{"compound": "Al2W", "space_group": "Fm-3m, No. 225", "method": "DFT-r2SCAN", "average volume per atom [Å^3/atom]": 18.7}
{"compound": "InCuAgIr", "space_group": "Pmmm, No. 47", "method": "vdW-DF-cx", "average volume per atom [Å^3/atom]": 15.6}